Calculated properties

CCSD(T) at the basis limit predicts that the insertion of B(OH) into H3Si-SiH2F has a barrier to insertion of 22.39 kJ mol⁻¹ and a ΔE_rxn of -176.69 kJ mol⁻¹.